Within PET-OMat-S (machine-learned potential), ordered Mg3Sb0.5As1.5 (No. 166) (remark: doubtful: the cell and its end members may not have kept one structure) is found to have an energy of mixing from Mg3As2 and Mg3Sb2 in the Pn-3m structure of -0.229 meV/atom.